the gas-phase reaction PhMe → cyclo[CCHCHCHCHCH] + CH3 / ωB97M(2)//PBE0-D3(BJ) (remark: not checked against measurements) / reaction enthalpy at 298 K: 439.6 kJ/mol
As_In defect near the interface between Al₂O₃ and In-terminated InAs(001), 6.8 Å into the InAs from interface 1, the upper cation-terminated (001) face of InAs against Al2O3, at a site bonded to 4 As / TASK (remark: one site in one model; the same calculation in HSE06 missed its lab check) / effective correlation energy U (charge +1): 0.14 eV
B at the Σ7 (0001) twist grain boundary in hcp Ru, substituting on the most open Ru site, one solute atom per 1.33 nm² / r²SCAN (remark: this method missed its lab check) / segregation energy from an interstitial site in bulk Ru (negative if bound): -0.21 eV
amorphous Al₂O₃ substrate (OH coverage 7.2 nm⁻²) on which Mo(C₆H₆)₂ has reacted to give surface-bound Mo(C₆H₆) and free C₆H₆, reaction Mo(C6H6)* + H2 → Mo(H2)* + C6H6 (with the co-reactant's H-H bond parted), 1.11 nm² supercell, gas pressure 10 Pa / transition-state theory on r²SCAN+rVV10 (remark: not checked against measurements; a higher saddle may lie on the way; a lower path may exist; a spin crossing wasn't calculated; an upper limit; one patch of a glass that a learned potential made; the precursor's own reaction is doubtful; the products lie above the transition state; the slab has a lower form) / Arrhenius activation energy of the reaction from the adsorbed state (250 °C): 0.63 eV / log10 of the prefactor of the reaction from the adsorbed state in s⁻¹ (250 °C): 13.4 / log10 of the rate constant of the reaction from the adsorbed state in s⁻¹ (250 °C): 7.4 / log10 of the reaction probability per collision (250 °C): -7.0
a-In-Ga-Zn-O (In:Ga:Zn = 3:1:1) containing an O_i defect, defect charge state -1, O forming 2.21, 2.25 and 2.27 Å bonds with In / r²SCAN (remark: a learned potential made the glass) / Bader charge of that O: -1.02 e
the gas-phase dissociation MoCl2(NCMe) → MoCl2 + MeCN, NCMe: acetonitrile / r²SCAN-D4//ωB97X-D3(BJ) (remark: not checked against measurements) / bond dissociation energy at 0 K: 1.92 eV
an extra O atom in amorphous Ru70Ta30, mean over cells, no tunneling / r²SCAN + harmonic transition-state theory (remark: not checked against measurements; a most stable site has a host atom moved to another place, and a lower one may have been missed; for H in metallic glasses such barriers are mostly above the measured ones; a learned potential made the glass; may be off by several orders of magnitude) / log10 of the diffusivity in m²/s (25 °C): -39.9 / log10 of the diffusivity in m²/s (100 °C): -33.2 / log10 of the diffusivity in m²/s (400 °C): -21.4
monoclinic HfO2 (P21/c), Ir on Hf's site, net spin 0 μB at charge -1 and 1 μB at charge -2 / r²SCAN + one-dimensional multiphonon theory with HSE06 coupling (remark: a lower electronic state was found; one charge is never the lowest (negative U); the carrier changes its orbital on the way; one vibration describes it poorly; the host also self-traps holes; from an extrapolated curve; other routes probably dominate; such values missed their lab check badly, and real capture can be far faster) / direct multiphonon capture cross-section at 300 K (hole capture at charge -2): 6.3e-17 cm²